First-principles data

Calculations on substitutional P on the Si site at the C54-TiSi₂(111)/Si(001) interface (incorporated dose: 1.12x10^14 at/cm2) with r2SCAN (remark: an idealized interface; this method failed its lab check) yield an n-type SBH modulation by the interfacial dopant, relative to the undoped contact of -0.04 eV.
Calculations on Ga in place of Si at the interface of TiN(001) on Si(001) (1.35×10¹⁴ per cm²) with HSE06 (remark: a coarse k-mesh; an idealized interface; the same calculation in r2SCAN failed its lab check) yield an n-type SBH modulation by the interfacial dopant, relative to the undoped contact of 0.15 eV.
Calculations on substitutional B on the Si site at the Ti₃SiC₂(0001)/4H-SiC(0001) interface (incorporated dose: 3.05x10^14 at/cm2) with r2SCAN (remark: a lone dopant may differ; an idealized interface; this method failed its lab check on Si and Ge) yield an n-type SBH modulation by the interfacial dopant, relative to the undoped contact of -0.10 eV.
Calculations on Cl as an interstitial at the interface of NiGe(010) on Ge(001) (1.55×10¹⁴ per cm²) with r2SCAN (remark: another sort of site lies lower; a nearly equal site gives another shift; the Fermi level reaches a band edge; a lone dopant may differ; an idealized interface; this method failed its lab check) yield an n-type SBH modulation by the interfacial dopant, relative to the undoped contact of 0.02 eV.
With r2SCAN, we obtain for silicon substitution for gallium at the ZrB₂(0001)/GaN(0001) interface (incorporated dose: 0.71x10^14 at/cm2) (remark: an idealized interface; this method failed its lab check on Si and Ge) an n-type SBH modulation by the interfacial dopant, relative to the undoped contact of -0.31 eV.
Calculations on substitutional Sb on the Ge/Si site at the C49-TiSi₂(010)/Si₀.₅Ge₀.₅(001) interface (incorporated dose: 1.62x10^14 at/cm2) with HSE06 (remark: a lone dopant may differ; an idealized interface; the same calculation in r2SCAN failed its lab check) yield an n-type SBH modulation by the interfacial dopant, relative to the undoped contact of 0.12 eV.
Calculations on S substituting for Ge or Si at the CoSi₂(001)/Si₀.₅Ge₀.₅(001) interface (incorporated dose: 1.62x10^14 at/cm2) with r2SCAN (remark: another sort of site lies lower; a nearly equal site gives another shift; the Fermi level reaches a band edge; a lone dopant may differ; an idealized interface; this method failed its lab check) yield an n-type SBH modulation by the interfacial dopant, relative to the undoped contact of 0.16 eV.
Calculations on NiGe(001)/Ge(001) interface with interstitial O (incorporated dose: 1.03x10^14 at/cm2) with HSE06 (remark: another sort of site lies lower; the Fermi level reaches a band edge; a coarse k-mesh; an idealized interface; the same calculation in r2SCAN failed its lab check) yield an n-type SBH modulation by the interfacial dopant, relative to the undoped contact of -0.05 eV.